Simulation summary

Formula & Case & Functional & Remark & Result \\
\hline
α-cristobalite SiO2(101) with 4.9 single silanols per nm² & band of the rock of CH3 bonded to O (6 modes per cell) at the reacting site before the step O-Hf(OMe)3* + H2S → O-Hf(OMe)2(SH)* + MeOH (earlier: Hf(OMe)4 monomer binds at O-H and loses OMe as MeOH), 1.6 nm² cell & r2SCAN+rVV10 & not checked against measurements & surface-normal component of the infrared intensity per cell 6.8 km/mol \\
Si(110) surface with all other sites capped by H & band of the Si-H stretch of SiH bonded to three Si (2 modes per cell) at the reacting site after the step SnH4(g) → SnH3* + H* (at two bonded surface atoms (bare Si and bare Si)), computational cell 1.3 nm² in area & DFT (PBEsol) & not checked against measurements; the product may have lower forms; rough, from few k-points & infrared band strength per cell, summed over the two in-plane axes 140 km/mol \\
amorphous InGaZnO$_4$ with no adsorbates & band of the umbrella of CH3 bonded to Al (one mode per cell) at the reacting site after the step AlMe2* → AlMe* + Me* (earlier: AlMe3 monomer dissociates at its bond to Me), computational cell 1.2 nm² in area & DFT (PBEsol) & not checked against measurements; one small patch, and a learned potential made the glass; the product may have lower forms; rough, from few k-points & infrared band strength per cell, summed over the two in-plane axes 2.4 km/mol \\
β-Si3N4(0001) with 6.0 NH2 and 6.0 NH per nm² & band of the wag of NH2 bonded to Hf and N (mixed with the N-N stretch of NH2 bonded to Hf and N; one mode per cell) at the reacting site after the step N-HfCl3* + N2H4 → N-HfCl2(NHNH2)* + HCl (earlier: HfCl4 binds at N-H and loses Cl as HCl), 1.5 nm² cell & rev-vdW-DF2 & not checked against measurements; the product may have lower forms & surface-normal component of the infrared intensity per cell 14 km/mol \\
clean (110) surface of tungsten & band of the skeletal bend at C bonded to two C, N and two W (mixed with the skeletal bend at CH bonded to two C and two W; skeletal bend at CH bonded to two C and W; the highest in wavenumber of 3 such; one mode per cell) at the reacting site after the step aniline → NHPh* + H* (aniline dissociates at a bond to H), computational cell 1.1 nm² in area & DFT (PBEsol) & not checked against measurements; the product may have lower forms & surface-normal component of the infrared intensity per cell 0.2 km/mol \\
hydroxylated monoclinic HfO2(-111), with 2.3 terminal OH and 2.3 bridging OH per nm² & band of the skeletal bend at CH bonded to two C (mixed with the C-C stretch of CH bonded to two C; C-N stretch of NH bonded to C and Hf; the highest in wavenumber of 3 such; one mode per cell) at the reacting site after the step OH* + aniline → NHPh* + H2O, 1.3 nm² cell & r2SCAN+rVV10 & not checked against measurements; the product may have lower forms & surface-normal component of the infrared intensity per cell 4.2 km/mol \\
hydroxylated α-Al$_2$O$_3$(0001) slab bearing 15.3 bridging OH per square nanometer of surface & band of the Hf-O stretch of O bonded to two Al and Hf (mixed with the Al-O stretch of O bonded to two Al and Hf; one mode per cell) at the reacting site before the step O-H* + O-HfCl3* → (O)2HfCl2* + HCl (earlier: HfCl4 binds at O-H and loses Cl as HCl), computational cell 1.4 nm² in area & rev-vdW-DF2 & not checked against measurements & surface-normal component of the infrared intensity per cell 95 km/mol \\